DFT results

[rev-vdW-DF2] Ru(EtCp)2 adsorbed on Ir(111), with a quarter layer of O in fcc hollows (2×2), coverage 0.98 per nm², intact (remark: partly dissociated, with a bond stretched by over 18%): shortest bond from adsorbate C to surface Ir = 2.12 Å